Q: What does RPBE//rev-vdW-DF2 give for the reaction CHCHCHCHCHO* → CHCHCCHCHO* + H* on Ru(0001) (remark: not checked against measurements)?
A: The reaction energy (each species adsorbed separately) is -0.28 eV.

Task: estimate the optB88-vdW//rev-vdW-DF2 result for *MoBr2 + *H → *MoBr + *HBr on Mo(110) (remark: this method puts whole depositions too far uphill).
Answer: reaction energy (each species adsorbed separately) 2.50 eV